Calculations on silicon(IV) oxide (SiO$_2$) (space group I$\bar{4}$2d, #122) with PBE yield a formation energy from the elements of -2.76 eV atom⁻¹. Experiment gives SiO2 (alpha quartz, P3121) a formation enthalpy of -910.94 kJ/mol.
Calculations on ThRh6SnAs3 (space group P-6m2) with r2SCAN yield a formation energy from the elements of -0.72 eV atom⁻¹.
Calculations on caesium manganese bromide (CsMnBr$_3$) (space group P6$_3$/mmc, #194) with r²SCAN+U yield a formation energy from the elements of -1.64 eV atom⁻¹.
Calculations on TlIn$_3$S$_5$ (space group C2/m, #12) with HSE06 yield a formation energy from the elements of -0.66 eV atom⁻¹.